Simulation summary

DFT-r2SCAN run on NiPt2Cu (R-3m) finished: DOS(E_F) = 0.69 per eV per atom
DFT-r2SCAN run on Ra3TcO6 (No. 12) finished: calculated bandgap = 0.07 eV